Computed values

[r2SCAN] Ca₁₃Au₇ (space group R3̄), (112̄0)-oriented surface: surface energy γ = 0.55 J m⁻²
[r2SCAN+rVV10] SrZnBi2 (space group I4/mmm), (102) surface: surface energy γ = 0.60 J m⁻²
[r2SCAN+rVV10] Tm₄Zr₃O₁₂ (space group P1̄): formation energy per atom = -3.98 eV atom⁻¹
[DD-r2SCANH with spin-orbit coupling] TiGeO₄ (space group Cmmm): calculated energy gap = 3.39 eV
[r2SCAN+rVV10] Cu(SCN)2 (space group P-1): bulk modulus K = 23 GPa
[r2SCAN+rVV10] Au₂TlBi₄ (space group P4₂/mnm): formation energy per atom = 0.07 eV atom⁻¹
[HSE06 with spin-orbit coupling where it matters, averaged at 300 K, over all directions] ilmenite TiSnO₃, carriers: holes: avg. mh* at the HSE06 level = 0.44 m0
[r2SCAN] LiSmO₂ (space group P2₁/c): effective static dielectric constant seen by a point charge = 17.2
[r2SCAN, against HSE06's band edges] Zn2GaO2N (space group Cmc21), interstitial S: donor level below the CBM = 1.38 eV, energy separation between the deepest defect level and the nearest band edge = 1.26 eV
[r2SCAN] LaSbS₃ (space group Pna2₁): magnetic moment = 0.00 μB per atom
[RPBE] TiNbC₂ (space group R3̄m), (101̄4)-oriented surface, slab: large: H adsorption energy (RPBE) = 0.11 eV, adsorption energy of OH calculated with the RPBE functional = 0.06 eV, difference in adsorption energy (H minus OH) calculated with the RPBE functional = 0.05 eV
[r2SCAN] BaTi₂As₂O (space group P4/mmm): density = 5.47 g/cm3, energy relative to competing phases = -33 meV/atom, E_coh = 5.15 eV atom⁻¹, total DOS at the Fermi energy = 0.24 per eV per atom